When a (10-10)-oriented film of MgZrAl (~14 Å thick, indexed on the ordered crystal's axes, outermost Al replaced by In) is calculated with hybrid DFT (HSE06), the WF is 4.0 eV.
We ran DFT (r2SCAN) on ordered Sr4Te2.5Se0.5 (space group C2/m) and found that its volume is 40 A^3/atom.
We ran rev-vdW-DF2 on a neutral Ni-site vacancy (site 3 of 4) in Mn2PtNi9 (space group Cmmm) (relative to the pure elements, supercell of 24 atoms) (remark: doubtful: it includes the strain energy of another functional's geometry) and found that its E_form is 1.8 eV.
When a (100)-oriented film of Au3Ag8 (approximately 9 Å thick, {510} in cubic notation, with copper replacing the outermost silver) is calculated with DFT (LDA), the D(E) averaged from about 0.2 eV below to about 0.2 eV above E_F is 0.257 states/eV per atom.